Computed values

* Nb4W2CoAl (R-3m): DFT-r2SCAN magnetic moment per atom 0.2 μB per atom
* Bi₄Pt₄Zr₂Hf (Ama2): DFT-PBEsol cell volume per atom 24 Å3/atom
* rock salt hafnium carbide (Fm-3m): DFT-PBEsol cell volume per atom 12 Å3/atom
* V₂ZrC (Cmcm): v2-sregTM computed energy gap 0.0 eV
* SrLaZn2Si2 (P-3m1), +1.5% biaxial strain in the (0001) plane: sX-LDA computed energy gap 0.0 eV
* LiVIrAl (F-43m): DFT-HSE06 formation enthalpy -0.7 eV per atom
* 1T-niobium diselenide: DFT (LDA) mean density of states in a window of roughly ±0.2 eV centred on EF 0.609 states/eV per atom, average electron speed at the Fermi level 4.548 10⁵ m/s
* NbCo4Ga3 (I4/mmm): PET-OMat-S (machine-learned potential) compression modulus 164 GPa